Simulation summary

Formula; Space group; Functional; CIE 1976 lightness; CIELAB a*; CIELAB yellow-blue coordinate b*; Chroma C*
Nb2Pd; Fmmm; r2SCAN; 84; 0.00; 5; 5
Ir1 Pd1 Sc2; Fm3̄m; r2SCAN; 77; 7; 24; 25
Ga4 Ni1 Rh2 Sr1; R3̄m; r2SCAN; 77; 6; 8; 10
S3 Se1 Y4; P6₃/mmc; r2SCAN; 89; -7; 29; 30